Within r²SCAN, a neutral platinum-on-tellurium antisite defect (site 1 of 2) in Pt5Se8Te2 in P3m1 (45-atom simulation cell, with respect to the elemental phases) (remark: doubtful: it includes the strain energy of another functional's geometry) is found to have a defect formation energy of 0.71 eV.
Within vdW-DF-cx, a neutral lanthanum-on-gold antisite defect in LiLa2AuO2Te2 in P-4m2 (32-atom simulation cell, with respect to the elemental phases) (remark: doubtful: it includes the strain energy of another functional's geometry) is found to have a defect formation energy of -0.80 eV.
Neutral interstitial oxygen in Ti9VSi6 in P312 (32-atom simulation cell, with respect to the elemental phases) was studied in HSE (remark: doubtful: it includes the strain energy of another functional's geometry), where its defect formation energy equals -5.34 eV.
Within r²SCAN, a neutral Sb-on-In antisite in InSbTe2 in P4/mmm (32-atom cell, from the pure elements) (remark: doubtful) is found to have a defect formation energy of 1.01 eV.